Calculations on CoAs2O6(10-11) (space group P-31m) (9.1 Å thin film) with HISS (remark: not the ground state) yield an electron affinity of 4.38 eV.